Simulation summary

compound, symmetry, functional, E_f [eV/atom]
BiSbSe3, C2, WC, -0.26
W3Ti5Si6Ge2, Pmm2, PBEsol, -0.38